The Ag_i defect in alpha-aluminium oxide (R-3c) (charge state +1) was studied in r2SCAN meta-GGA (remark: such values missed their lab check; metastable, as the same atoms form a lower defect), where its initial-state EB(defective) − EB(pristine) for O 1s, averaged over 6 atoms 2.2 Å from the defect center equals 0.65 eV and its O 1s EB(defective) − EB(pristine) in the initial-state picture for an atom 3.3 Å from the defect centre equals 0.53 eV.
Within r2SCAN meta-GGA, Si on Hf's site next to Ta on Hf's site in monoclinic HfO2 (P21/c) (charge -1) (remark: such values missed their lab check) is found to have an O 1s binding energy shift from the defect-free crystal in the initial-state approximation, for one atom 3.2 Å from the defect centre (lower value of 2 site types at this distance) of -0.85 eV, an O 1s BE(defective) − BE(pristine), initial state only, single atom, higher-valued of 2 kinds of site at 3.2 Å from the defect centre of -0.73 eV, an O 1s EB(defective) − EB(pristine) in the initial-state picture for an atom 3.4 Å from the defect centre of -0.34 eV, an O 1s EB(defective) − EB(pristine) in the initial-state picture for an atom 3.5 Å from the defect centre of 0.01 eV, an O 1s EB(defective) − EB(pristine) in the initial-state picture for an atom 3.7 Å from the defect centre of 0.12 eV and an O 1s EB(defective) − EB(pristine) in the initial-state picture for an atom 4.0 Å from the defect centre of 0.12 eV.
Ge_Zr–Y_Zr in monoclinic zirconium oxide (charge state -1) was studied in r2SCAN meta-GGA (remark: such values missed their lab check), where its O 1s EB(defective) − EB(pristine) in the initial-state picture for an atom 0.8 Å from the defect centre equals -0.26 eV, its O 1s EB(defective) − EB(pristine) in the initial-state picture for an atom 2.2 Å from the defect centre equals 0.06 eV, its O 1s EB(defective) − EB(pristine) in the initial-state picture for an atom 2.4 Å from the defect centre equals 0.07 eV, its O 1s EB(defective) − EB(pristine) in the initial-state picture for an atom 2.5 Å from the defect centre equals -0.34 eV, its O 1s binding energy shift from the defect-free crystal in the initial-state approximation, for one atom 3.0 Å from the defect centre (lower value of 2 site types at this distance) equals -0.52 eV and its O 1s BE(defective) − BE(pristine), initial state only, single atom, higher-valued of 2 kinds of site at 3.0 Å from the defect centre equals -0.25 eV.
Si_Ge–Si_Ge in alpha-quartz germanium oxide (charge state 0) was studied in r2SCAN meta-GGA (remark: such values missed their lab check), where its O 1s EB(defective) − EB(pristine) in the initial-state picture for an atom 3.0 Å from the defect centre equals -0.09 eV, its initial-state EB(defective) − EB(pristine) for Ge 2p, averaged over 2 atoms 3.5 Å from the defect center equals 0.00 eV, its initial-state EB(defective) − EB(pristine) for Ge 2p, averaged over 2 atoms 3.8 Å from the defect center equals 0.01 eV, its Ge 2p EB(defective) − EB(pristine) in the initial-state picture for an atom 4.1 Å from the defect centre equals 0.03 eV and its Ge 2p EB(defective) − EB(pristine) in the initial-state picture for an atom 4.5 Å from the defect centre equals 0.02 eV.